Calculated properties

[Boltzmann equation in the hybrid HSE06] CsRbKAuPb3Sn in Pc, temperature: 300: average lattice thermal conductivity at room temperature from the Boltzmann transport equation (HSE06) = 0.28 W/m-K, lattice thermal conductivity along the least conductive direction at room temperature (BTE, HSE06) = 0.18 W/m-K, κ_L,max/κ_L,min at room temperature (HSE06, BTE) = 2.62, mean relative phonon linewidth at room temperature (BTE, HSE06) = 7.10 %, relative coherence contribution to the lattice thermal conductivity at room temperature (BTE, HSE06) = 24.00 %